DFT results

At the r2SCAN+rVV10 level, C10H7N3O in P-1, #2 shows an average Bader charge of C of 0.37 e, an average Bader charge of H of 0.19 e, an average Bader charge of O of -1.15 e and an average Bader charge of N of -1.30 e.

At the DFT (r2SCAN) level, LaTiF7 in P2_1/c, #14 shows an average Bader charge of La of 2.44 e, an average Bader charge of Ti of 2.57 e and an average Bader charge of F of -0.72 e.

According to DFT (r2SCAN), Sr3In4Al2 in C2/m has a maximum ρλ over the transport axes of 62.1 ×10⁻¹⁶ Ω m².

At the DFT (r2SCAN) level, La3Pt2Sn4 in C2/m, #12 shows an Im ε_inter at ħω = 3 eV of 13 and an Im ε_inter at ħω = 5 eV of 9.0.

At the DFT (r2SCAN) level, BaLa4 in I4/mmm, #139 shows a Ba 5d PDOS at EF (states/eV/Ba atom) of 1.16, a La 5d PDOS at EF (states/eV/La atom) of 0.84 and a La 4f PDOS at EF (states/eV/La atom) of 0.085.

At the DFT (r2SCAN) level, Cu2ZnO3 in Pmmn shows an average spin moment ms per Cu site including the moments it induces of 0.76 μB.

At the DFT (r2SCAN) level, the 119Sn Mössbauer spectrum of Y3RhIr2Sn3 in P-62m, #189 shows a Sn Mössbauer isomer shift with respect to CaSnO3 or SnO2 of 1.66 mm/s, a Mössbauer quadrupole splitting of tin of 0.48 mm/s, a main component Vzz of the EFG tensor at Sn of -5.54 ×10²¹ V/m² and an EFG asymmetry parameter η at the Sn site of 0.53.

According to DFT (r2SCAN), CoSe5 in P2/m, #10 has a shear modulus G of 31.2 GPa, an elastic modulus of 76.9 GPa, a Poisson's ratio σ of 0.23, a crystallographic density Dx of 5.94 g/cm3, a bulk modulus of elasticity of 43.0 GPa and an elastic anisotropy (universal index) of 0.83.

According to DFT (r2SCAN), VO2F in P1, #1 has a me* at 26° from [110] of 5.3 m_0 and a me* at 22° from [011] of 12 m_0.

According to r2SCAN+rVV10, C6H10Cu2N20 in P2_1/c, #14 has a net spin moment of 0.0 μB/atom.

According to r2SCAN+rVV10, C15H17AuBrN5 in P-1, #2 has an electron effective mass mn* (density of states) of 3.8 m_0, an effective conduction band density of states (300 K) of 1.9e+20 cm^-3, an E_CB2 − E_CB1 of 0.37 eV, a hole effective mass mp* of 3.4 m_0, a density of states effective mass of holes of 3.9 m_0 and an effective density of states at the valence band edge at 300 K of 1.9e+20 cm^-3.

According to DFT (r2SCAN), ScMgCu2Ga2 in P-3m1 has a position of the reflectivity dip of 490 nm and a reflectance at the dip of 42 %.